Calculated properties

Cd5In2Te8 (I-4m2, #119); r2SCAN+rVV10; E_form -0.49 eV atom⁻¹
K2Na2ZnSb2 (R-3m); r2SCAN+rVV10; E_form -0.47 eV atom⁻¹
Rb5Na7Lu4F24 (P1, #1); r²SCAN; E_form -3.53 eV atom⁻¹
Cs2TiF6 (P-3m1); r²SCAN; E_form -3.55 eV atom⁻¹
MnInGaO4 (R3m, #160); r²SCAN; E_form -1.95 eV atom⁻¹
NaSrAg2P2 (P-3m1, #164); r²SCAN; E_form -0.55 eV atom⁻¹
NbSiSb (P4/nmm, #129); vdW-DF-cx; E_form -0.48 eV atom⁻¹
LiGa(CN2)2 (C2/m, #12); r2SCAN+D4; E_form -0.34 eV atom⁻¹
RaBaNb2O7 (Cmc21, #36); r²SCAN; E_form -3.13 eV atom⁻¹
SeO2 (P41, #76); r2SCAN+rVV10; E_form -0.70 eV atom⁻¹ [measured: SeO2 (tetragonal, P42/mbc): formation enthalpy -225.4 kJ/mol (298.15 K)]
LiCu5Br6 (P3m1, #156); optB86b-vdW; E_form -0.44 eV atom⁻¹
PtTe (R-3m, #166); r2SCAN+rVV10; E_form -0.37 eV atom⁻¹
Bi2S2AtI (Pmm2, #25); r2SCAN+rVV10; E_form -0.42 eV atom⁻¹
Sn2SiS4 (C2/c, #15); r2SCAN+rVV10; E_form -0.57 eV atom⁻¹
ZnWN2 (P63/mmc, #194); r2SCAN+rVV10; E_form -0.48 eV atom⁻¹
Na2SnSb2 (I-42d, #122); r2SCAN+rVV10; E_form -0.32 eV atom⁻¹